Computed values

1. Hf$_2$S$_4$Se$_2$V, 2D sheet: LDA net magnetic moment μ 0.12 μB/atom
2. cubic potassium niobium oxide (KNbO$_3$) [No. 221]: r2SCAN+D3(BJ)-ATM energy relative to the R3m phase 7.92 meV per atom
3. TiMoN2 [P-3m1]: r2SCAN+rVV10 (remark: doubtful) average DOS within approximately ±0.2 eV of the Fermi level 0.278 states/eV per atom
4. rhombohedral GaO$_6$Sc$_3$ [No. 155], R32-ordered, unlike-pair fraction 38%: r²SCAN (remark: doubtful: it includes the strain energy of another functional's geometry) E − E(R3 ordering) 0.156 meV per atom
5. Zn2SSe [P4/mmm]: LDA average DOS within approximately ±0.2 eV of the Fermi level 0.243 states/eV per atom, Hill shear modulus 46.79 GPa, isotropic Young's modulus in the Voigt–Reuss–Hill (VRH) scheme 121.1 GPa, C$_{11}$ 157.4 GPa, C$_{12}$ 69.90 GPa, C$_{13}$ 67.93 GPa
6. SnSe, sheet, +2% biaxial strain in its plane: PW91 E$_{strain}$ 4.826 meV per atom, mean in-plane 2D stress (positive = tensile) 0.871 N/m
7. trigonal Au$_2$C$_2$Mg [No. 164]: GGA-PBE average DOS within approximately ±0.2 eV of the Fermi level 0.544 states/eV per atom
8. orthorhombic PZO (PbZrO$_3$) [No. 38], ε_[100] = -2.4%, uniaxial: r²SCAN electron effective mass m* 0.36 m0